First-principles data

At the r²SCAN on HSE06 geometries level, the F-vacancy pair (F_N–V_Ga) in wurtzite GaN (space group P6_3mc, No. 186) (charge 0, spin 1/2, about C1 symmetry, nucleus: Ga with 4 N at 1.94 to 1.95 Å, 4.74 Å from the atom with the most spin) (remark: rough, as it's sensitive to the k-mesh; the isotropic part lacks core polarization; in a test radical the isotropic part was over 25% off the all-electron value) shows a Fermi contact term for ⁶⁹Ga of 6.13 MHz and a Ga-69 dipolar hyperfine constant A_dip (A∥ = A_iso + 2A_dip) of 1.80 MHz.